| formula | symmetry | functional | remark | ω_max(Γ) [cm-1] |
|---|---|---|---|---|
| AlPtGe | F-43m | PET-OMAD-S (machine-learned potential) | without LO-TO splitting | 257 |
| Cd2BaO3 | Immm | Hartree-Fock+SOC | without LO-TO splitting | 437 |